{"formula": "hydroxylated monoclinic ZrO2(-111), with 4.5 bridging OH per nm²", "case": "surface Zr atom (bonded to 6 O, and to Br of the adsorbate; 1.5 Å below the adsorbate-free surface's top heavy atom; one of 2 alike) beside intact adsorbed HfBr4, coverage 0.75 per nm²", "xc": "HSE06 ΔSCF on r2SCAN+rVV10 geometries", "remark": "its lab check passed, but had no case like this; a bond of the surface opens; less sure for a transition metal in a compound", "core-level Zr 3d5/2 binding-energy shift (relative to the substrate's own line) [eV]": 0.12}